DFT results

Ca<sub>2</sub>Pb (space group Pnma), (100) face, 11.0 Å slab; PBEsol; average nearest-neighbor distance 3.175 Å; slab thickness between the outermost nuclei 10.42 Å; minimum interatomic distance 3.085 Å
ordered MgTe<sub>0.5</sub>Se<sub>0.5</sub> (space group P4/mmm); M06-SX; median optical transition energy E<sub>med</sub> 5.962 eV
Ir<sub>2</sub>V (space group I4<sub>1</sub>/amd), (101) face, 3.7 Å slab; vdW-DF2; calculated E<sub>gap</sub> 0.0 eV
AlCu<sub>2</sub>Te<sub>4</sub>Zn (space group I-42m), sulfur at the tellurium position, on 1 of 16 sublattice sites; r2SCAN; average DOS within approximately ±0.4 eV of the Fermi level 0.443 states/eV per atom